First-principles data

compound	space group	case	method	work function [eV]
CoNi4	C2/m	(100) surface, 10.6 Å film	r2SCAN-L	4.77